Q: What does DFT (PBEsol) give for Pca2₁ Hf0.25Zr0.75O2 with 12.5% Al on cation sites, compensated by vacancies on 3.12% of O sites (stress-free, one quasi-random Zr21Hf7Al4O62 cell) (remark: not checked against measurements; a more distorted form of the stress-free polar phase is lower)?
A: The calculated band gap (counting any defect levels) is 3.71 eV.

Task: estimate the HSE06 on r²SCAN+rVV10 geometries result for polar orthorhombic (Pca21) ZrO2 with Sr on 6.25% of the cation sites and compensating vacancies on 3.12% of the O sites ((111) film at -2% biaxial strain, one quasi-random Zr30Sr2O62 cell, uniform polarization reversal with oxygen crossing the cation planes, through Pbcm).
Answer: calculated band gap (at the transition state) 4.88 eV

Task: estimate the HSE06 on r²SCAN+rVV10 geometries result for α-PbO2-type TiO2 with 1 Ga for Ti and 1 V for Ti in 16 formula units (lowest arrangement found, stress-free, space group C2) (remark: not checked against measurements; the α-PbO2-type cell's phonons weren't tested).
Answer: calculated band gap 3.59 eV

Q: What does DD-PBE0 on r²SCAN+rVV10 geometries give for the 8-formula-unit SrTiO3 perovskite supercell with 4 Ca substituted for Sr (one quasi-random cell, (111) film clamped to the lattice of SrRuO3, space group P1) (remark: not checked against measurements)?
A: The calculated band gap is 3.60 eV.

Q: What does DFT (PBEsol) give for magnesium and tungsten co-doped o-HfO2 (Pbcn), dopant contents 6.25% Mg and 6.25% W of cation sites (stress-free, one quasi-random Hf28Mg2W2O64 cell) (remark: not checked against measurements)?
A: The calculated band gap (counting any defect levels) is 2.92 eV.

Q: What does HSE06 on r²SCAN+rVV10 geometries give for Mg/Ta co-substituted wurtzite GaN with cation-site fractions of 4.17% Mg and 2.08% Ta (stress-free, one quasi-random Ga45Mg2TaN48 cell, uniform polarization reversal through the layered hexagonal structure)?
A: The calculated band gap (at the transition state) is 2.68 eV.

Q: What does DFT-LDA give for anion-site Se-doped (4.17%) layered hexagonal ZnO, constrained flat (stress-free, Zn48O46Se2 cell) (remark: the same calculation in HSE06 missed its lab check)?
A: The calculated band gap (counting any defect levels) is 0.71 eV.

Q: What does HSE06 on r²SCAN+rVV10 geometries give for Pca2₁ HfO2 with Al on 6.25% and V on 6.25% of the cation sites (stress-free, one quasi-random Hf28Al2V2O64 cell, uniform polarization reversal through the tetragonal structure) (remark: the tetragonal structure is distorted)?
A: The calculated band gap (at the transition state) is 3.49 eV.

Q: What does HSE06 on r²SCAN+rVV10 geometries give for layered hexagonal (held flat) GaN with Sr on 8.33% of the cation sites and Hf on 8.33% of the cation sites (stress-free, one quasi-random Ga40Sr4Hf4N48 cell) (remark: this method missed its lab check)?
A: The calculated band gap (counting any defect levels) is 2.22 eV.